DFT results

When an In atom (bonded to 6 O; 3.89 Å from the defect) at interstitial H (charge +1; as a hydroxyl; nearest metals In at 2.3 Å, In at 2.6 Å, In at 2.7 Å, In at 2.9 Å and In at 3.3 Å) in amorphous indium gallium zinc oxide with an atomic ratio of In:Ga:Zn = 3:1:1 is calculated with LAK on r²SCAN geometries (remark: such values missed their lab check, which had only other elements; a learned potential made the glass; includes a lasting rearrangement of the glass), the quadrupole coupling constant C_Q of ¹¹⁵In is -221 MHz.
When single Nb atom on freestanding 1H-MoTe₂ monolayer with one Te vacancy in the top Te layer is calculated with rev-vdW-DF2 on r²SCAN+rVV10 geometries (remark: the same calculation in r2SCAN+rVV10 missed its lab check), the binding strength at the deepest site, measured from the isolated atom (positive if bound) is 6.50 eV and the lowest-energy-site energy with respect to an adatom on the pristine monolayer is -4.10 eV.
We ran RPBE//rev-vdW-DF2 on CH₃OH(a) → CH₃O(a) + H(a) on the Mo(110) surface with a preadsorbed chlorine density of 5.3 atoms/nm² (A = 1.12 nm²) (remark: the layer rearranges into a higher form than its reference, and a lower one may exist) and found that its activation barrier relative to the adsorbed reactant is 0.68 eV, its reverse reaction barrier with respect to separately adsorbed products is 1.55 eV and its transition-state energy relative to that on the clean surface, both referenced to the gas phase is 0.59 eV.
When beryllium incorporated on the aluminum sublattice (BeAl) in InAlP₂ (space group P4̄m2) is calculated with r²SCAN, the d_min(Be–P), q = 0 is 2.23 Å and the magnitude of the Be displacement from its lattice site for defect charge 0 is 0.01 Å.
When gaseous LaH(NEtMe)2⁻ (doublet, anion of: bis(ethylmethylamido)hydridolanthanum) is calculated with ωB97X-D3(BJ), the distance from the lanthanum centre to a ligand hydrogen atom is 2.236 Å, the distance from the lanthanum centre to a ligand nitrogen atom is 2.323 Å, the smallest H–La–N bond angle is 106 deg, the widest H–La–N angle is 110 deg and the N–La–N angle is 106 deg.
When SiH₂Cl₂* dissociation into SiH₂Cl* and Cl* on the Si-terminated (112) surface of tetragonal WSi₂ with 12.9 preadsorbed O atoms per nm² (A = 1.24 nm²) is calculated with harmonic transition-state theory on RPBE//rev-vdW-DF2 (remark: the surface itself rearranges; the barrier may be too high, as the path starts above the reactants' lowest state; the layer rearranges into a higher form than its reference, and a lower one may exist; may include a further rebuilding of the surface; the reactant is unbound in this method, so this means little), the log10 k_fwd (s⁻¹) at 200 °C is -17.7, the log10 k_fwd (s⁻¹) at 300 °C is -12.5 and the log10 k_fwd (s⁻¹) at 400 °C is -8.9.
When a complex of zinc incorporated on the tin sublattice and niobium incorporated on the tin sublattice (ZnSn–NbSn) in rutile SnO₂ (charge 0, spin 1/2, about Cs symmetry, nucleus: Nb with 6 O at 1.84 to 2.10 Å, part of the defect, 4.91 Å from the atom with the most spin) is calculated with DD-PBE0 on HSE06 geometries, the spin-up minus spin-down electron count in the atom's Voronoi cell is 0.000 electrons.
We ran DD-PBE0 on HSE06 geometries on F on C's site next to vanadium (V, which isn't a vacancy) on Si's site in 4H-SiC (space group P63mc) (4H polytype, charge 0, spin 1, on the hexagonal site of Si and the quasi-cubic site of C, about Cs symmetry, nucleus: F with 1 Si at 1.65 Å and 1 V at 1.95 Å, part of the defect, 1.95 Å from the atom with the most spin) (remark: rough, as it's sensitive to the k-mesh) and found that its isotropic part of the fluorine-19 hyperfine coupling is -5.43 MHz and its axial component b of the fluorine-19 hyperfine interaction (A∥ = a_iso + 2b) is 14.4 MHz.
When O diffusion along the coincidence interface of Rh(111) with N-terminated wurtzite AlN(000-1) (4:3 coincidence cell, rotation angle 30°, AlN strained by -0.1% and -0.1%) is calculated with RPBE (remark: the same calculation in r2SCAN missed its lab check; an idealized interface; metastable, as the host can rebuild around the defect), the Q along [1̄01] (formation + migration) is 1.78 eV, the Q along [12̄1] (formation + migration) is 1.78 eV, the activation energy in the easiest direction minus the bulk value is 0.45 eV and the activation energy in the easiest direction minus the bulk value, plus the segregation energy is -0.93 eV.
We ran r²SCAN+rVV10 on rescaled rev-vdW-DF2 geometries on Zn substituting for one Zr atom at a depth of 4.6 Å in Si-terminated ZrSi₂(021) (b > a > c, Zn off-site after relaxation) (remark: the same calculation in rev-vdW-DF2 missed its lab check on pure metals) and found that its substitutional formation energy E_form (Zn supplied by solid zinc, Zr removed to solid zirconium) is 4.26 eV.
We ran PBE0-D3(BJ)/SMD//B3LYP-D4 on the wet-etch step in which HF and H₃O⁺ in water jointly break the Si-N bond of the SiCN cluster model SiF₃-NHSi(CH₃)₃ (3 additional explicit water molecules, 1 M preassociated etchant, associative pathway) (remark: this method missed its lab check; another path, with a much lower barrier, may be taken instead; ωB97M-V's Si-N barriers are far below those from measured etch rates) and found that its maximum Gibbs energy rise from the reactants or any on- or off-path minimum to a later transition state at 25 °C is 65.0 kJ/mol and its log10 of the reaction rate per bond in 1/s from the Eyring equation at 25 °C with the preassociated etchant complex at 1 M is 1.4.
We ran r²SCAN on ZrO₂ (space group P2₁/c) (monoclinic baddeleyite phase, a < b < c, β = 99°, sheared on the (011) plane in the [100] direction, other stresses relaxed to zero) (remark: this method missed its lab check; the functionals may not fail in the same way; the crystal gives way abruptly) and found that its theoretical shear strength at the first true-stress peak is 11.6 GPa.